Calculated properties

According to r2SCAN+D3(BJ), a two-dimensional (2D) nanosheet of Sb₂SSe₂ [R3m] (2-layer stack) (remark: doubtful) has a conduction band minimum below the vacuum level of 5.39 eV.
At the rVV10 level, a two-dimensional (2D) nanosheet of LuSbI₆ [C2] (2-layer stack) shows a conduction band minimum below the vacuum level of 3.83 eV.
According to HSE06, Cs₂NiCl₅(100) [I4mm] (14.4 Å thick layer) has a conduction band minimum below the vacuum level of 5.60 eV.
At the HISS level, CdZn₄S₂Se₃(112̄0) [R3m] (7.9 Å thick layer) shows a conduction band minimum below the vacuum level of 3.49 eV.
At the r2SCAN+D4 level, the (100) surface of Mg2Cd3Se2Te3 [I-4m2] (6.7 Å film) shows a conduction band minimum below the vacuum level of 3.71 eV.
At the TPSS level, Rb₂PtH₆(110) [Fm3̄m] (11.9 Å thick layer) shows a conduction band minimum below the vacuum level of 1.19 eV.
At the HISS level, NaMg₂AlS₄(100) [I4̄2m] (9.0 Å thick layer) shows a conduction band minimum below the vacuum level of 3.58 eV.
According to LDA, a two-dimensional (2D) nanosheet of SnPt₃S₂Se₆ [Pm] (1 ML) (remark: doubtful) has a conduction band minimum below the vacuum level of 4.91 eV.
At the GAM level, double perovskite Ca₂MgWO₆(010) (11.1 Å thick layer) shows a conduction band minimum below the vacuum level of 3.11 eV.
According to BEEF-vdW, InAl₂B₂As₅(112̄0) [R3m] (7.6 Å thick layer) has a conduction band minimum below the vacuum level of 4.44 eV.
According to HSE06, CaZnGe(112̄0) [P6₃/mmc] (4.2 Å thick layer) has a conduction band minimum below the vacuum level of 3.04 eV.
According to r2SCAN, the (111) surface of vacancy-ordered double perovskite Cs2SnBr6 [Fm-3m] (6.2 Å film) has a conduction band minimum below the vacuum level of 4.33 eV.
According to BEEF-vdW, a two-dimensional (2D) nanosheet of Mo₃Re₂S₁₀ [Cm] (1 ML) has a conduction band minimum below the vacuum level of 4.59 eV.
At the r2SCAN+D3(BJ) level, LaTaN₂O(110) [Pmc2₁] (9.9 Å thick layer) shows a conduction band minimum below the vacuum level of 3.53 eV.
At the r2SCAN level, AgBGeO₄(100) [I4̄] (4.9 Å thick layer) shows a conduction band minimum below the vacuum level of 3.11 eV.
According to HSE06, Rb₂PdO₂(010) [Cmc2₁] (22.3 Å thick layer) has a conduction band minimum below the vacuum level of 1.35 eV.
At the PBEsol level, ordered Sc₀.₅Ga₀.₅N(010) [C2/m] (6.2 Å thick layer) (remark: doubtful: the cells may differ in a second way, such as a distortion that only some of them made, so their differences needn't come from the stated change) shows a conduction band minimum below the vacuum level of 3.42 eV.
According to optPBE-vdW, InGa₃Al₂N₆(100) [C2] (9.6 Å thick layer) has a conduction band minimum below the vacuum level of 4.40 eV.
At the rSCAN level, BeZnTe₂(010) [Pna2₁] (12.4 Å thick layer) shows a conduction band minimum below the vacuum level of 3.17 eV.
At the PBEsol level, Rb₂SbF₅(001) [Cmcm] (13.6 Å thick layer) shows a conduction band minimum below the vacuum level of 1.62 eV.
According to sX-LDA, Ga₂SSeTe(010) [Cc] (10.3 Å thick layer) has a conduction band minimum below the vacuum level of 4.44 eV.
According to PBEsol, AgBS₂(001) [C2/c] (9.2 Å thick layer) has a conduction band minimum below the vacuum level of 4.26 eV.
According to vdW-DF3-opt2, SrPbSe₂(110) [P4/mmm] (18.4 Å thick layer) has a conduction band minimum below the vacuum level of 3.30 eV.
At the HSE06 level, HgZn₂S₃(110) [P2₁] (11.4 Å thick layer) shows a conduction band minimum below the vacuum level of 3.96 eV.